Simulation summary

r2SCAN+D4+SOC run on C5H6IN3O2 [P212121], at 2 GPa finished: electron effective mass = 3.72 m_e
HSE run on AlIn2PAs2 [P3m1, #156], at 3 GPa finished: volume = 24.5 Å³/atom